First-principles data

At the r2SCAN level, CaB2C2 in I4/mcm (at 600 K) shows a phonon frequency at which cumulative κ_lat reaches 50% of the total of 317 cm-1 and a phonon frequency at which cumulative κ_lat reaches 90% of the total of 744 cm-1. At the r2SCAN level, PrBO₃ in Pnma, orthorhombic (at 600 K) shows a phonon frequency at which cumulative κ_lat reaches 50% of the total of 69 cm-1 and a phonon frequency at which cumulative κ_lat reaches 90% of the total of 273 cm-1.